Calculated properties

Calculations on the (Cu_{Zn} + S_{O}) complex in wurtzite zinc oxide (P63mc) (charge +1, spin 1, about Cs symmetry, nucleus: Zn with 3 O at 1.94 to 1.95 Å and 1 S at 2.29 Å, 3.72 Å from the atom with the most spin, mean of 2 alike) with HSE06 yield a ⁶⁷Zn electric quadrupole coupling e²qQ/h of 18.2 MHz, an asymmetry parameter η of 0.32, a spin density integrated over the atom's Voronoi cell of 0.011 electrons, an integrated s spin density inside the atomic PAW sphere of -0.002 electrons and a d-orbital spin population in the atom's PAW sphere of 0.007 electrons.